hydroxylated monoclinic HfO2(-111) surface (2.3 terminal OH/nm², 2.3 bridging OH/nm²), B atom (bonded to 3 C, and to O of the surface) of intact adsorbed BMe3, surface coverage 0.76 nm⁻²
functional: r²SCAN+rVV10
shortest B–C bond length: 1.61 Å
length of the longest boron–carbon bond: 1.62 Å
adsorbate–surface B–O bond length: 1.64 Å
vertical distance above the highest heavy atom of the adsorbate-free surface: 1.4 Å

α-Al2O3 (surface orientation (1-102), no adsorbates), ordered monolayer of the sulfonic acid C18H38O3S (R-SO3H → RSO3* + H*, R = octadecyl, H* on a surface anion)
functional: optB88-vdW on rev-vdW-DF2 geometries
remark: not checked against measurements; a small difference, which magnifies errors
grafting energy per additional molecule between grafting densities of 2.74 and 4.11 nm⁻² (negative = favourable): -5.8 eV